Computed values

Crystal & Case & Functional & Remark & Charge state stable throughout the band gap of SnO [e] \\
\hline
O vacancy with added 2 F near the interface of amorphous Al2O3 on SnO(001) & 2.7 angstroms inside the SnO from interface 1 & HSE06+D3(BJ) & one site in one model; shallow levels aren't counted; its depth differs with its charge & 0.00 \\